First-principles data

trigonal Zn2AgAu2Ca in P-3m1, biaxial ε∥ = -2%, (0001) plane; MACE-MPA-0 (machine-learned potential); lowest optical phonon frequency at Γ (imaginary shown as negative) 53.08 cm^-1
tetragonal Li2AuPSe4 in I-42m; DFT-r2SCAN; ρ_calc 5.039 g/cm^3; mean distance to the closest neighbouring atom 2.349 Å; lattice parameter a 5.755 Å; c-axis length 11.10 Å; average distance from Li to its 4 nearest neighbors 2.508 Å